r²SCAN on HSE06 geometries gives Os on Al's site in alpha-Al2O3 [R-3c] (charge +3, spin 1, about C1 symmetry, nucleus: Al with 6 O at 1.79 to 2.10 Å, 2.92 Å from the atom with the most spin) a ²⁷Al quadrupolar coupling constant of -4.11 MHz and a N↑ − N↓ in the atom's Voronoi cell of 0.005 electrons.
PBEsol on HSE06 geometries predicts that a Se dopant on a N site (SeN) in aluminium nitride (charge 0, spin 1/2, about Cs symmetry, nucleus: Al with 4 N at 1.88 to 1.92 Å, 3.27 Å from the atom with the most spin) has a ²⁷Al quadrupolar coupling constant of -2.24 MHz and a N↑ − N↓ in the atom's Voronoi cell of 0.013 electrons.